{"compound": "RuCaSrO4", "space_group": "I4mm, #107", "method": "HSE06 hybrid DFT", "magnetization M [μ_B/atom]": 0.3}
{"compound": "Sn2STe", "space_group": "Cm, #8", "system": "-2% uniaxial strain along [100]", "method": "DFT (PBEsol)", "longest Te–neighbour distance in the first coordination sphere [Å]": 3.116, "⟨ε⊥⟩ [%]": 0.680}
{"compound": "GeSc2SeTe3", "space_group": "Imm2", "system": "-3% uniaxial strain along [010]", "method": "DFT-LDA", "longest Ge–neighbour distance in the first coordination sphere [Å]": 3.157, "⟨ε⊥⟩ [%]": 0.388}
{"compound": "NiPtFeMn", "space_group": "Pmm2, #25", "method": "MACE-MPA-0 (machine-learned potential)", "Voigt–Reuss–Hill shear modulus [GPa]": 78.10, "Hill-averaged Young's modulus [GPa]": 203.7}
{"compound": "zinc-blende NbN", "space_group": "F-43m", "method": "PW91", "mean density of states in a window of roughly ±0.2 eV centred on EF [states/eV per atom]": 0.705, "average Fermi velocity [10⁵ m/s]": 3.638}
{"compound": "Ti2SrBaO6", "space_group": "I4mm, #107", "method": "rigid-ion Morse (force field)", "remark": "doubtful", "average volume per atom [Å3/atom]": 12}
{"compound": "Mo3W5", "space_group": "P2, #3", "system": "+2.25% shear strain between [001] and [010]", "method": "r2SCAN meta-GGA", "average distance from each atom to its closest neighbor [Å]": 2.714, "shortest center-to-vertex distance in the Mo coordination polyhedron [Å]": 2.710, "longest Mo–neighbour distance in the first coordination sphere [Å]": 2.770}
{"compound": "Cs2AgYF6", "space_group": "Fm-3m", "method": "revTPSS", "theoretical minimum direct band gap [eV]": 3.599}